Computed values

La1 Pt2 Sn2 in I4/mmm, No. 139 / r²SCAN / lattice parameter a: 4.609 Å / unit cell dimension c: 10.75 Å / crystallographic density D_x: 11.15 g/cm³ / average nearest-neighbour interatomic distance: 2.841 Å
Ba2 H1 N2 in C2/c, No. 15, +2% isotropic strain within the (001) plane / r²SCAN / lattice parameter a: 14.46 Å / lattice constant b: 4.335 Å / unit cell dimension c: 6.987 Å / crystallographic density D_x: 4.731 g/cm³ / average nearest-neighbour interatomic distance: 2.123 Å / minimum distance from N to its nearest neighbors: 1.280 Å